Compound & Space group & Theory & Remark & Result \\
\hline
Rb₂HfW₃O₁₂ & R3̄m & r²SCAN & - & heat of formation -2.60 eV atom⁻¹ \\
TiCu₄Zn₅ & P4/mmm & r²SCAN & - & mean Bader basin volume V_Bader of Ti 12.2 Å3; mean Bader basin volume V_Bader of Cu 12.7 Å3; mean Bader basin volume V_Bader of Zn 13.4 Å3 \\
SrO & P63/mmc & r²SCAN & - & energy separation between the two highest valence bands 0.71 eV \\
CsPtAtO₆ & P312 & r²SCAN & - & number of electrons in occupied 5p states per Cs atom 6.0; cesium 5p band centre (filled states only, valence band top at zero) -6.26 eV; number of electrons in occupied 5d states per Pt atom 7.4; platinum 5d band centre (filled states only, valence band top at zero) -3.93 eV; number of electrons in occupied 6p states per At atom 1.7; astatine 6p band centre (filled states only, valence band top at zero) -5.84 eV \\
FeCoSi & P6̄2m & r²SCAN & metallic, and in good metals electrons carry most of the heat & K/μ 2.01; longitudinal speed of sound 6.98 km/s; sound velocity vT (shear mode) 3.82 km/s; Debye velocity 4.26 km/s; Debye temperature 564 K; glass limit of κ_lat 1.6 W m-1 K-1 \\
Cs₂LiRuH₆ & P3̄m1 & r²SCAN & - & μ0M 0.068 T \\
SrLaMo₂O₈ & I4̄ & r2SCAN+U & - & hydrostatic pressure coefficient of the energy gap -10.8 meV/GPa; calculated V(dE_g/dV) 0.99 eV; calculated change in the smallest direct energy gap per unit volumetric strain 0.80 eV; volume dependence of the magnetic moment, ∂ln m/∂ln V 0.08; bulk modulus 91.6 GPa \\
Mn₂VAl & Fm3̄m & r²SCAN & - & stiffness coefficient c11 170 GPa; stiffness coefficient c12 74.9 GPa; stiffness coefficient c44 117 GPa \\